According to r2SCAN, Sn2Sb2Te4S in P-3m1 has a volume of 32 Å³/atom.
At the r2SCAN level, L12 TaRh3 in Pm-3m shows a density of 14.10 g/cm³, a cohesive energy of 6.69 eV/atom and a states at Fermi level of 0.466 per eV per atom.
At the r2SCAN+U level, Mn3Ga2O8 in C2/m shows a net magnetic moment of 0.0 μB/atom.
According to r2SCAN+rVV10, Cu2MgSiTe3Se in Cm has a formation energy of -0.4 eV/atom.
According to r2SCAN+rVV10, Na15Ba12RhAs16 in P1 has a formation energy of -0.9 eV/atom.
According to r2SCAN+rVV10, LiSrP in P63/mmc has a shear modulus of 41 GPa and a Young's modulus of 96 GPa.
According to r2SCAN, InNb6Te8 in R-3 has a net magnetic moment of 0.0 μB/atom.
According to r2SCAN, Ba2NbN3 in C2/c has a density of 5.62 g/cm³, an energy above competing phases of -116 meV/atom and a cohesive energy of 5.39 eV/atom.
At the G₀W₀@r2SCAN (with r2SCAN's spin-orbit coupling added) level, Ba3Sc2O5Te in P4/mmm shows a calculated least direct gap by G0W0 with spin-orbit coupling of 3.20 eV and a calculated excess of the least direct gap over the band gap by G0W0 with spin-orbit coupling of 0.00 eV.
At the PBEsol level, V3Sb4 in C2/m shows a largest atomic moment of 1.19 μB, a magnetisation of 0.00 T, a size of the spin polarisation at Fermi level of 0.00 % and a lead of parallel spins over the best other order of -16 meV per magnetic atom.
According to a learned potential, on slabs that it relaxed and DFT didn't, FeAlTiO5 in Cmc21 has a mean surface energy of the equilibrium shape, from slabs that a learned potential relaxed and DFT didn't of 1.18 J/m², a share of the equilibrium shape on its main form of face, from slabs that a learned potential relaxed and DFT didn't of 46 %, a flatness of the equilibrium shape, from slabs that a learned potential relaxed and DFT didn't of 1.01, an elongation of the equilibrium shape, from slabs that a learned potential relaxed and DFT didn't of 1.05 and a sphericity of the equilibrium shape, from slabs that a learned potential relaxed and DFT didn't of 0.87.
At the r2SCAN level, the (001) surface of KCuPdSe5 in P21/m shows an ionization energy of 3.8 eV.
At the r2SCAN level, Zr2NbB6 in P6/mmm shows a volume of 10 Å³/atom.
According to r2SCAN, ThTa2O7 in C2/m has a density of 9.37 g/cm³, an energy above competing phases of -19 meV/atom and a cohesive energy of 7.58 eV/atom.
According to r2SCAN+rVV10, PbFCl-type CaBrF in P4/nmm has a net magnetic moment of 0.0 μB/atom.
At the revTPSS level, Sc3ZrN3 in I-43m shows a formation energy of -1.7 eV/atom.